We ran DFT (PBEsol) on A15 Nb3Si (Pm-3n) and found that its N(E) within ~0.2 eV of E_F is 1.312 states/eV per atom. When V2Ta (P-3m1) is calculated with SCAN, the N(E) within ~0.2 eV of E_F is 1.580 states/eV per atom and the average Fermi velocity is 2.910 10⁵ m/s. When CoGaSn (F4̄3m) is calculated with DFT (PBEsol), the N(E) within ~0.2 eV of E_F is 0.666 states/eV per atom, the average Fermi velocity is 6.058 10⁵ m/s, the G_H is 45.74 GPa, the isotropic Young's modulus in the Voigt–Reuss–Hill (VRH) scheme is 121.8 GPa, the elastic constant C11 is 183.1 GPa and the elastic constant C12 is 89.69 GPa. When ZrTi₄C₅ (I4/m) is calculated with HSE12s, the N(E) within ~0.2 eV of E_F is 0.101 states/eV per atom.